First-principles data

V$_5$Te$_4$ (space group I4/m); OFR2; average DOS within approximately ±0.2 eV of the Fermi level: 0.545 states/eV per atom; DOS spin polarization near E$_F$: -27.17 %; max. atomic spin moment m$_s$: 0.230 Bohr magnetons
Ca$_3$Cu$_2$O$_5$ (space group Immm), -0.5% biaxial strain in the (010) plane; DFT (PBEsol); atomic volume: 12 A^3/atom
rhombohedral S (space group R-3); r2SCAN+D3(BJ); min. optical phonon freq. at Γ (imag. as negative): 91.93 cm^-1
TaMo$_3$Se$_6$Te$_2$ (space group Cm), +2% uniaxial strain along [100], other dimensions held; HISS; calculated band gap: 0.0 eV
NiCu (space group Pm-3m); MS-B86bl; atomic volume: 11 A^3/atom
Ag$_4$CuNiSn$_2$ (space group Pm), -1% uniaxial strain along [100]; PET-OMat-S (machine-learned potential); atomic volume: 18 A^3/atom
CrHgO$_2$ (space group R-3m), spins parallel; mBEEF; calculated band gap: 0.0 eV
BaZnPb$_2$ (space group I4/mmm); DFT (PBEsol); elastic stiffness coefficient c$_{33}$: 53.56 GPa; elastic stiffness coefficient c$_{44}$: 21.41 GPa; VRH Poisson's ratio: 0.297; longitudinal wave velocity of the polycrystalline aggregate: 2.662 km/s; aggregate shear-wave velocity V$_S$: 1.429 km/s; Debye characteristic temperature from elastic data: 155.3 K
Ca2ZrPt7P3 (space group I-4m2); vdW-DF-cx (remark: doubtful: it includes the strain energy of another functional's geometry); ΔH$_f$: -1.0 eV atom⁻¹
MoSe$_2$ (space group C2/m), +2.25% biaxial strain in the (100) plane, other dimensions held; DFT-LDA; calculated band gap: 0.0 eV [experiment: unstrained MoSe2 (2H, P63/mmc): band gap = 1.1 eV (bulk, indirect)]
NiSe2 (space group P63/mmc); OFR2; calculated band gap: 0.0 eV
HfFeCoIn (space group F-43m), on the lattice of TiFeCoIn; DFT (r2SCAN) (remark: doubtful); total magnetic moment per atom: 0.0 μ_B/atom